{"compound": "Ba2CoRuO6", "space_group": "C2/m", "method": "r2SCAN+U", "F_vib(50 K) [meV per atom]": 59, "F_vib(100 K) [meV per atom]": 57, "F_vib(200 K) [meV per atom]": 45, "F_vib(298 K) [meV per atom]": 26, "F_vib(600 K) [meV per atom]": -71, "F_vib(1000 K) [meV per atom]": -255}
{"compound": "rhombohedral GdAlO3", "space_group": "R-3c", "method": "DFT (r2SCAN)", "F_vib(50 K) [meV per atom]": 72, "F_vib(100 K) [meV per atom]": 70, "F_vib(200 K) [meV per atom]": 62, "F_vib(298 K) [meV per atom]": 47, "F_vib(600 K) [meV per atom]": -34, "F_vib(1000 K) [meV per atom]": -197}
{"compound": "hexagonal Nb4VS8", "space_group": "P63/mmc", "method": "DFT (r2SCAN)", "F_vib(50 K) [meV per atom]": 50, "F_vib(100 K) [meV per atom]": 48, "F_vib(200 K) [meV per atom]": 38, "F_vib(298 K) [meV per atom]": 20, "F_vib(600 K) [meV per atom]": -78, "F_vib(1000 K) [meV per atom]": -265}
{"compound": "orthorhombic MgTi2O5", "space_group": "Cmcm", "method": "DFT (r2SCAN)", "F_vib(50 K) [meV per atom]": 74, "F_vib(100 K) [meV per atom]": 73, "F_vib(200 K) [meV per atom]": 65, "F_vib(298 K) [meV per atom]": 51, "F_vib(600 K) [meV per atom]": -29, "F_vib(1000 K) [meV per atom]": -189}
{"compound": "tetragonal ScHfTaO6", "space_group": "P42nm", "method": "DFT (r2SCAN)", "F_vib(50 K) [meV per atom]": 68, "F_vib(100 K) [meV per atom]": 66, "F_vib(200 K) [meV per atom]": 58, "F_vib(298 K) [meV per atom]": 42, "F_vib(600 K) [meV per atom]": -43, "F_vib(1000 K) [meV per atom]": -210}
{"compound": "monoclinic Cu2GaAlSe2S2", "space_group": "C2", "method": "DFT (r2SCAN)", "F_vib(50 K) [meV per atom]": 37, "F_vib(100 K) [meV per atom]": 33, "F_vib(200 K) [meV per atom]": 16, "F_vib(298 K) [meV per atom]": -12, "F_vib(600 K) [meV per atom]": -139, "F_vib(1000 K) [meV per atom]": -365}
{"compound": "hexagonal Mn3Ga", "method": "DFT (r2SCAN)", "F_vib(50 K) [meV per atom]": 31, "F_vib(100 K) [meV per atom]": 28, "F_vib(200 K) [meV per atom]": 10, "F_vib(298 K) [meV per atom]": -18, "F_vib(600 K) [meV per atom]": -149, "F_vib(1000 K) [meV per atom]": -381}
{"compound": "orthorhombic Zn(H2PO2)2", "space_group": "Pmma", "method": "r2SCAN+rVV10", "F_vib(50 K) [meV per atom]": 145, "F_vib(100 K) [meV per atom]": 143, "F_vib(200 K) [meV per atom]": 135, "F_vib(298 K) [meV per atom]": 121, "F_vib(600 K) [meV per atom]": 54, "F_vib(1000 K) [meV per atom]": -79}
{"compound": "alpha-SrSi2", "method": "DFT (r2SCAN)", "F_vib(50 K) [meV per atom]": 39, "F_vib(100 K) [meV per atom]": 35, "F_vib(200 K) [meV per atom]": 19, "F_vib(298 K) [meV per atom]": -7, "F_vib(600 K) [meV per atom]": -130, "F_vib(1000 K) [meV per atom]": -350}
{"compound": "rhombohedral CaSb2Te4", "space_group": "R-3m", "method": "r2SCAN+rVV10", "F_vib(50 K) [meV per atom]": 17, "F_vib(100 K) [meV per atom]": 10, "F_vib(200 K) [meV per atom]": -20, "F_vib(298 K) [meV per atom]": -62, "F_vib(600 K) [meV per atom]": -235, "F_vib(1000 K) [meV per atom]": -524}
{"compound": "KAlTe2", "space_group": "I4/mcm", "method": "r2SCAN+rVV10", "F_vib(50 K) [meV per atom]": 25, "F_vib(100 K) [meV per atom]": 19, "F_vib(200 K) [meV per atom]": -7, "F_vib(298 K) [meV per atom]": -43, "F_vib(600 K) [meV per atom]": -199, "F_vib(1000 K) [meV per atom]": -464}
{"compound": "orthorhombic Sr2ThH8", "space_group": "Immm", "method": "DFT (r2SCAN)", "F_vib(50 K) [meV per atom]": 125, "F_vib(100 K) [meV per atom]": 123, "F_vib(200 K) [meV per atom]": 116, "F_vib(298 K) [meV per atom]": 104, "F_vib(600 K) [meV per atom]": 45, "F_vib(1000 K) [meV per atom]": -80}